formula, space group, method, result
F₁₂K₄SnZn₃, "Im3̄m, cubic", r²SCAN, shortest Zn–F distance 1.93 angstrom; shortest Sn–F distance 2.27 angstrom; shortest K–F distance 2.97 angstrom
C₁₅H₁₇FeI₂N₂O₃, "P1̄, triclinic", r2SCAN+rVV10, shortest N–H distance 1.03 angstrom; shortest H–C distance 1.08 angstrom; shortest C–O distance 1.31 angstrom; shortest N–C distance 1.34 angstrom; distance between nearest carbon atoms 1.38 angstrom; shortest Fe–O distance 1.90 angstrom